With r2SCAN, we obtain for an ordered alloy with manganese at a site fraction x = 1/8 on the indium sublattice of InP (indium phosphide) [F$\bar{4}$3m] (neutral In7MnP8 cell of symmetry F-43m, in tension along [111], other stresses relaxed) a volume change (at 15% tensile strain) of 9.0 %, a volume change (at 17.5% tensile strain) of 11.2 %, a volume change (at 20% tensile strain) of 13.7 % and a volume change (at 22.5% tensile strain) of 16.8 %.